First-principles data

formula & symmetry & functional & volume [Å3/atom] \\
\hline
Li2HgSe2 & I4/mmm, tetragonal & DFT (r2SCAN) & 23.9 \\